First-principles data

tetragonal (P42/nmc) Hf0.5Zr0.5O2 with Mg on 3.12% of the cation sites and compensating vacancies on 1.56% of the O sites (clamped to the polar phase's (111) plane at 0% biaxial strain, in its own lowest orientation, one quasi-random Zr16Hf15MgO63 cell) was studied in GGA-PBEsol (remark: not checked against measurements), where its computed VBM–CBM gap (counting any defect levels) equals 4.14 eV.
An O atom (bonded to 1 In, 1 Ga and 1 Zn; 1.74 Å from the defect) at interstitial H (charge +1; as a hydroxyl; nearest metals Ga at 2.3 Å, Ga at 2.7 Å, Zn at 2.7 Å, In at 2.8 Å and Zn at 3.0 Å) in amorphous InGaZnO4 (cooled at 270 K/ps) was studied in LAK on r2SCAN geometries (remark: such values missed their lab check; a learned potential made the glass), where its C_Q(¹⁷O) equals -3.73 MHz.
Within r2SCAN+rVV10, atomic Cl adsorbed on fluorinated monoclinic HfO2(001), with 7.6 bridging F per nm² (coverage 0.95 per nm²) (remark: one of several forms of this termination; the surface is metastable, as it has a lower form) is found to have a Bader charge on the adsorbate (net, positive for electron loss) of -0.30 e, a vacuum-level change caused by the adsorbate of 0.19 eV and an absolute Hirshfeld spin moment of the adsorbate of 0.52 μ_B.
Within r²SCAN, an O atom (bonded to 3 Ga; 2.50 Å from the defect) at an O vacancy holding one H (charge -1; as H on metal; the missing O was bonded to 1 In and 2 Ga; nearest metals Ga at 1.7 Å, In at 1.8 Å, Ga at 2.3 Å, Ga at 3.2 Å and Ga at 3.3 Å) in a-InGaZnO (In:Ga:Zn = 1:4:1) (remark: not checked against measurements; a learned potential made the glass; metals trap two of the electrons, and in HSE06 such forms are almost never as stable as charge +1; without the cell's charged background, about 0.2 eV higher per unit of positive charge; with the core hole its sign may differ) is found to have an initial-state contribution to the O 1s binding energy shift from the average over O atoms in the defect-free film of 0.31 eV and an O 1s BE shift (initial state only, same atom, defective minus pristine) of -0.23 eV.
The reaction Ni* + 2 Cl* + 2 Hhfac(g) → Ni vacancy + Ni(hfac)2(g) + 2 HCl(g) at a top Ni atom (originally bonded to 5 Cl) on NiCl2(10-14) (1.44 nm² cell) was studied in r2SCAN+rVV10 (remark: this method missed its lab check on which materials etch; a structure isn't fully relaxed; another spin state is close in energy), where its overall reaction energy, normalised to the number of atoms removed equals 2.49 eV.
Mg-substituted wurtzite BeO (4.17% cation-site substitution) (fully relaxed, single Be46Mg2O48 SQS, single domain) was studied in HSE (remark: not checked against measurements), where its elastic stiffness coefficient c11 (Voigt notation) equals 437 GPa, its elastic stiffness coefficient c12 (Voigt notation) equals 128 GPa, its elastic stiffness coefficient c13 (Voigt notation) equals 99 GPa, its elastic stiffness coefficient c33 (Voigt notation) equals 461 GPa and its elastic stiffness coefficient c44 (Voigt notation) equals 140 GPa.
F_{i} in TaSi2 (P6222) (lowest-energy site, F coordinated by 1 Si and 2 Ta) was studied in r²SCAN, where its shortest fluorine-silicon distance equals 1.72 Å, its shortest fluorine-tantalum distance equals 2.12 Å and its distance from F to the nearest ideal Si lattice site equals 1.13 Å.
the reaction W(CH3)2* + O* → W(CH2)(CH3)* + OH* on W(110) was studied in optB88-vdW//rev-vdW-DF2 (remark: this method puts whole depositions too far uphill), where its reaction energy relative to isolated adsorbed species, without coadsorbate interactions equals 1.20 eV.